Simulation summary

- α-quartz SiO2 [P3221, #154], carbon incorporated on the oxygen sublattice adjacent to a hydrogen interstitial, charge -1, C1 symmetry, atom: the defect's H, with 1 C as neighbours: r²SCAN Einstein wavenumber ν̃_E in the stiffest direction with the remaining atoms held fixed 3075 cm⁻¹, Einstein-oscillator wavenumber ν̃_E for one atom vibrating along its second-stiffest axis in an otherwise rigid lattice 923 cm⁻¹, single-atom vibrational frequency in the softest direction with all other atoms frozen 417 cm⁻¹
- Si, carbon substitutional adjacent to a zinc substitutional, charge -1, Cs but nearly C3v symmetry, atom: the defect's C, with 3 Si and 1 Zn as neighbours: r²SCAN Einstein wavenumber ν̃_E in the stiffest direction with the remaining atoms held fixed 615 cm⁻¹, Einstein-oscillator wavenumber ν̃_E for one atom vibrating along its second-stiffest axis in an otherwise rigid lattice 604 cm⁻¹, single-atom vibrational frequency in the softest direction with all other atoms frozen 489 cm⁻¹
- beta-Si3N4 [P63/m, #176], carbon incorporated on the silicon sublattice, charge +1, Cs symmetry, atom: the defect's C, with 3 N as neighbours: r²SCAN Einstein wavenumber ν̃_E in the stiffest direction with the remaining atoms held fixed 1084 cm⁻¹, Einstein-oscillator wavenumber ν̃_E for one atom vibrating along its second-stiffest axis in an otherwise rigid lattice 1024 cm⁻¹, single-atom vibrational frequency in the softest direction with all other atoms frozen 599 cm⁻¹
- 4H-SiC [P63mc, #186], oxygen incorporated on the carbon sublattice adjacent to phosphorus incorporated on the silicon sublattice, 4H polytype, charge +1, Cs symmetry, atom: the defect's P, with 3 C as neighbours: r²SCAN Einstein wavenumber ν̃_E in the stiffest direction with the remaining atoms held fixed 457 cm⁻¹, Einstein-oscillator wavenumber ν̃_E for one atom vibrating along its second-stiffest axis in an otherwise rigid lattice 434 cm⁻¹, single-atom vibrational frequency in the softest direction with all other atoms frozen 391 cm⁻¹
- monoclinic HfO2, interstitial oxygen, charge +2, C1 symmetry, atom: the defect's O, with 2 O and 2 Hf as neighbours: HSE06 at r2SCAN's lattice Einstein wavenumber ν̃_E in the stiffest direction with the remaining atoms held fixed 717 cm⁻¹